Formula & System & Functional & Remark & Distance between the attacked Sn and the leaving O [Å] & Sn(attacked)–H(attacking, from the molecule) distance [Å] & H–H separation between the attacking and transferring atoms of the molecule [Å] & r(leaving O···transferred H) [Å] \\
\hline
SnO$_{2}$ in non-crystalline form & reaction Sn-O + H2 → Sn-H + H-O of one molecule with one Sn-O bond, at one 1.93 Å bond picked for a low transition state and for a low product, with the attacked Sn bonded to 5 O, and the leaving O to 2 Sn at an angle of 128° to the bond, with the molecule beside it, before it reacts & r2SCAN+rVV10 & a learned potential made the glass & 1.93 & 2.17 & 0.76 & 2.38 \\